According to r2SCAN, NiAl (CsCl prototype), Σ5 (210)[001] symmetric tilt GB, Co on Al site (0.73 nm² per solute atom) (remark: not checked against measurements; the host has moments that may be an artifact) has a solute-induced change in the work of separation per solute atom in the Rice-Wang model, lowest-energy site on either fracture surface (negative = embrittling) of 0.23 eV, a change in work of separation per unit area (solute at its most stable site on either fracture surface) of 0.05 J m-2 and a ΔE_seg,surf vs substitutional site in bulk NiAl, most stable site on either fracture surface, negative if bound of -0.07 eV.
At the r2SCAN-D4//ωB97X-D3(BJ) level, the ligand-exchange pathway from WBr5 + SiCl4 to WBr4Cl + SiBrCl3 in the gas phase (remark: not checked against measurements; strong spin-orbit coupling is left out) shows a doublet TS enthalpy relative to isolated reactants (T = 298 K) of 87.4 kJ/mol.
According to DD-PBE0 on r2SCAN geometries, nickel interstitial in amorphous GeSe (averaged over the lowest-energy site in each cell) (remark: not checked against measurements; a learned potential made the glass) has a (1-/0) charge transition level above the VBM of 0.97 eV.
At the HSE06 level, an extra carbon atom in an interstitial position near the Al2O3/SiC(0001) boundary (4H polytype) (Al2O3/4H-SiC(000-1) C-face interface 2, 0.6 Å into the amorphous Al2O3, neighbours 1 C, 1 O at q = +2 and 1 Al, 1 C, 1 O at q = -4) (remark: one site in one model) shows a total spin magnetisation in charge state +1 of 1 Bohr magnetons, a d_min of the C atom (bond to O, q = +1) of 1.221 Å, an atomic charge of C in the intrinsic atomic orbital basis, charge state +1 of 0.31 e and a max. Hirshfeld spin per atom (C, q = +1) of 0.53 Bohr magnetons.
At the RPBE level, nitrogen diffusion along the Σ11 (113)[1-10] symmetric tilt grain boundary in face-centered cubic iridium (remark: the same calculation in r2SCAN missed its lab check) shows an E_seg relative to the most stable bulk Ir site (negative = bound) of -0.43 eV.
At the rev-vdW-DF2 level, the reaction Si2H6* → SiH3SiH2* + H* on Si-terminated NbSi2(10-12) precovered with 7.8 CH3 per nm² (supercell area of 1.53 nm²) (remark: this method missed its lab check on clean surfaces' barriers; the surface itself rearranges; an adsorbed state may be short-lived; it may split as it lands; the layer rearranges into a higher form than its reference, and a lower one may exist; may include a further rebuilding of the surface; only an estimate, as no saddle converged) shows a barrier height from the adsorbed reactant to the transition state of 0.18 eV.
According to PBEsol ΔSCF on r2SCAN+rVV10 geometries, a Ti atom (bonded to 4 F, and to 2 O of the surface) of intact adsorbed TiF4 on OH-terminated m-HfO2(-111) (terminal OH: 2.3 nm⁻², bridging OH: 2.3 nm⁻²) (areal coverage of 0.76 per square nanometer) (remark: not checked against measurements; less sure, as electrons probably drifted into a level that the hole pulls down; less sure for a transition metal in a compound) has a Ti 2p3/2 core-level shift with respect to Ti bound to 4 F atoms in gaseous TiF4 of -3.18 eV.
At the HSE06 on r2SCAN+rVV10 geometries level, rock salt AlN with Si on 8.33% of the cation sites and C on 8.33% of the anion sites (stress-free, one quasi-random Al44Si4C4N44 cell) (remark: this method missed its lab check) shows a calculated band gap (counting any defect levels) of 4.45 eV.
At the ωB97M-V/SMD//B3LYP-D4 with no outer waters level, the aqueous conversion of [Sn(C6H4O2)(OH)]⁻ (distorted trigonal pyramidal, singlet, ligand bound by 2 phenolic O) to [Sn(C6H5O2)(OH)2]⁻ (trigonal pyramidal, singlet, ligand bound by 1 phenolic O, protonated at phenolic O) (balanced by liquid water; ligand, in any protonation state: catecholate) (remark: not checked against measurements) shows a change in standard Gibbs free energy at 25 °C of 29.1 kJ/mol.
According to LDA on r2SCAN+rVV10 geometries, a shorted capacitor of wurtzite Al0.67Sc0.33N (0001) between Pt(111) electrodes (8 cation planes thick, ordered alloy with zigzag chains of the rarer cation, fcc Pt strained to fit the film, abrupt single-domain model, with Al in place of the metal of the electrode's first plane at its top interface, polarized toward the top interface) (remark: not checked against measurements; an electrode reconstructed) has an out-of-plane electric field E_film (negative if opposed to the polarization P) of -2.3 MV/cm.
At the r2SCAN+rVV10 level, the band of the antisymmetric C-H stretch of CH3 bonded to N (3 modes per cell) at the reacting site after the step O-H* + Hf(NMe2)4 → O-Hf(NMe2)3* + HNMe2 on MgO(111) covered with bridging OH at 13.1 per square nanometre (0.9 nm² surface cell) (remark: such values missed their lab check in r2SCAN+rVV10; the product may have lower forms) shows an ω_harm (intensity-weighted mean) of 3049 cm⁻¹, a band position with Morse anharmonic correction of 2914 cm⁻¹ and a harmonic frequency of the deuterated isotopologue (D replacing H) of 2252 cm⁻¹.
At the HSE06 level, a pair made of a nitrogen-for-oxygen substitution and a titanium-for-hafnium substitution in hafnon (HfSiO4) (charge 0, spin 1/2, about Cs symmetry, nucleus: O with 1 Si at 1.64 Å, 1 Ti at 2.02 Å and 1 Hf at 2.30 Å, 2.91 Å from the atom with the most spin, mean of 2 alike) shows a ¹⁷O hyperfine coupling (A_xx + A_yy + A_zz)/3 of -3.74 MHz, an anisotropic ¹⁷O hyperfine coupling constant b (A∥ = a + 2b) of -2.57 MHz, a C_Q(¹⁷O) of -3.42 MHz, an asymmetry parameter η of 0.68, a net unpaired spin inside the atomic Voronoi polyhedron of 0.015 electrons and a s-projected spin magnetization within the atom's PAW sphere of 0.001 electrons.
At the RPBE level, Ga at the coincidence heterointerface of Cu(111) on Si-terminated 3C-SiC(111) (Γ = 1/0.72 atoms/nm², 13:9 interface supercell, twisted by 13.9°, SiC lattice strained -1.4% and -1.4%) (remark: the same calculation in r2SCAN missed its lab check; an idealized interface, with no sites tried inside the SiC; the conductor would break within itself first; includes a transfer of charge that parted faces wouldn't have) shows an effect of solute on work of separation, per solute atom, Rice-Wang (positive = cohesion-enhancing, negative = embrittling), SiC-side fracture surface carrying the solute of -1.21 eV.
At the r2SCAN+rVV10 level, the band of the C-C stretch of CH bonded to two C and Hf (mixed with the bend of CH bonded to two C and Hf; the 2nd highest in wavenumber of 3 such; 6 modes per cell) at the reacting site after the step N-H* + Hf(MeCp)2Me(OMe) → N-Hf(MeCp)2(OMe)* + CH4 on β-Si3N4(0001) surface terminated with 6.0 NH2 and 6.0 NH per nm² (1.5 nm² surface cell) (remark: the product may have lower forms) shows a relative weight of the specified vibration in the band of 59 %.
According to transition-state theory with Eckart tunneling on ωB97M-V//ωB97X-D3(BJ), the gas-phase silylation Co(acac)2 + Si2H6 → Co(SiH3)(acac) + SiH3OC(CH3)(CHC(CH3)(O)) (acac: acetylacetonate) (remark: not checked against measurements) has a decadic logarithm of the fraction of reactive collisions in the infinite-pressure limit at 100 °C of -21.1, a decadic logarithm of the fraction of reactive collisions in the infinite-pressure limit at 200 °C of -17.8, a decadic logarithm of the fraction of reactive collisions in the infinite-pressure limit at 300 °C of -15.7 and a decadic logarithm of the fraction of reactive collisions in the infinite-pressure limit at 400 °C of -14.1.
According to HSE06, a calcium-for-yttrium substitution in cubic Y2O3 (charge 0, spin 1/2, on the Y site with 6 O at a mean 2.28 Å, about C1 symmetry, nucleus: Ca with 6 O at 2.29 to 2.52 Å, part of the defect, 2.52 Å from the atom with the most spin) (remark: a lower, rearranged state exists; the isotropic part lacks core polarization) has a smallest principal ⁴³Ca hyperfine interaction constant by absolute value of -0.32 MHz, a Ca-43 hyperfine principal value with the intermediate modulus of 1.66 MHz and a largest-magnitude principal value of the ⁴³Ca hyperfine tensor of 1.74 MHz.